DFT results

## Ca$_{3}$O$_{2}$(AsO$_{4}$) in Cmc2$_{1}$
r²SCAN results
gap slope with pressure: -8.1 meV/GPa
calculated gap slope with log volume: 0.59 eV
calculated least direct gap slope with log volume: 0.49 eV
log moment slope with log volume: 0.25
hydrostatic bulk modulus: 73.4 GPa

## YAgTe$_{2}$ in P3m1
r²SCAN+rVV10 results
gap slope with pressure: -54.4 meV/GPa
calculated gap slope with log volume: 2.68 eV
calculated least direct gap slope with log volume: 1.00 eV
hydrostatic bulk modulus: 49.3 GPa

## RbVOF3 in Pbam
r²SCAN+U results
gap slope with pressure: 6.1 meV/GPa
calculated gap slope with log volume: -0.20 eV
calculated least direct gap slope with log volume: -0.20 eV
log moment slope with log volume: 0.08
hydrostatic bulk modulus: 33.0 GPa

## In$_{3}$AsTeSe$_{2}$ in Cm
r²SCAN+rVV10 results
gap slope with pressure: 76.3 meV/GPa
calculated gap slope with log volume: -2.40 eV
hydrostatic bulk modulus: 31.4 GPa